Computed values

formula & system & functional & remark & average Born effective charge of La along the a axis [e] & average Born effective charge of La along the b axis [e] & mean lanthanum Born dynamical charge along c [e] & average Born effective charge of Ba along the a axis [e] & average Born effective charge of Ba along the b axis [e] & mean barium Born dynamical charge along c [e] \\
\hline
(La, Ga) co-substituted perovskite BaTiO$_{3}$ (2 La on Ba sites and 2 Ga on Ti sites per 8 formula units) & single SQS, zero stress, space group Cm, pseudocubic a ≤ b ≤ c & PBEsol on r²SCAN+rVV10 geometries & not checked against measurements & 4.38 & 4.19 & 4.19 & 2.80 & 2.86 & 2.86 \\